[rev-vdW-DF2] α-cristobalite SiO₂(101) slab bearing 4.9 single silanols (≡Si-OH) per square nanometer of surface, band of the Si-O stretch of OH bonded to Si (mixed with the bend of OH bonded to Hf and Si; bend of OH bonded to Si; the higher in wavenumber of 2 such; one mode per cell) at the reacting site after the step Hf-O-H* + SiH3(NiPr2) → Hf-O-SiH3* + HNiPr2 (earlier: HfCl4 binds at O-H and loses Cl as HCl, then H2O replaces the grafted group's Cl with OH, releasing HCl (three times)), 1.6 nm² cell (remark: not checked against measurements; the product may have lower forms): integrated IR absorption intensity per cell, polarised along the surface normal = 5.2 km/mol
[GGA-PBEsol] amorphous InGaZnO₄ surface model (OH coverage = 6.9 nm⁻²), band of the rock of SiH3 bonded to O (mixed with the skeletal bend at SiH3 bonded to O; 2 modes per cell) at the reacting site after the step O-H* + SiH3(NiPr2) → O-SiH3* + HNiPr2, 1.2 nm² cell (remark: not checked against measurements; one small patch, and a learned potential made the glass; the product may have lower forms; rough, from few k-points): IR band intensity per simulation cell (sum over both field directions parallel to the surface) = 73 km/mol